Simulation summary

[r²SCAN+rVV10] CuGaTeSe (Cc): rms displacement along one axis at 0 K (Cu) = 0.052 Å, rms displacement along one axis at 0 K (Ga) = 0.044 Å, rms displacement along one axis at 0 K (Te) = 0.038 Å, rms displacement along one axis at 0 K (Se) = 0.042 Å
[r²SCAN+U] SrMgCo(PO4)2 (P-1): rms displacement along one axis at 0 K (Sr) = 0.042 Å, rms displacement along one axis at 0 K (Mg) = 0.056 Å, rms displacement along one axis at 0 K (Co) = 0.042 Å, rms displacement along one axis at 0 K (P) = 0.041 Å, rms displacement along one axis at 0 K (O) = 0.058 Å
[r²SCAN] Fe3Co (Cmmm): rms displacement along one axis at 0 K (Fe) = 0.038 Å, rms displacement along one axis at 0 K (Co) = 0.037 Å
[r²SCAN] C15 ZrCo2 (Fd-3m): rms displacement along one axis at 0 K (Zr) = 0.040 Å, rms displacement along one axis at 0 K (Co) = 0.040 Å
[r²SCAN] Mg2SnF6 (P-31m): rms displacement along one axis at 0 K (Mg) = 0.053 Å, rms displacement along one axis at 0 K (Sn) = 0.042 Å, rms displacement along one axis at 0 K (F) = 0.069 Å
[r²SCAN+U] BaYMn2O5 (P4/nmm): rms displacement along one axis at 0 K (Ba) = 0.038 Å, rms displacement along one axis at 0 K (Y) = 0.036 Å, rms displacement along one axis at 0 K (Mn) = 0.038 Å, rms displacement along one axis at 0 K (O) = 0.060 Å
[r²SCAN] K3AuSn4 (Pmmn): rms displacement along one axis at 0 K (K) = 0.076 Å, rms displacement along one axis at 0 K (Au) = 0.043 Å, rms displacement along one axis at 0 K (Sn) = 0.047 Å
[r²SCAN+rVV10] tetradymite (Bi2Te2S) (R-3m): rms displacement along one axis at 0 K (Bi) = 0.038 Å, rms displacement along one axis at 0 K (Te) = 0.040 Å, rms displacement along one axis at 0 K (S) = 0.059 Å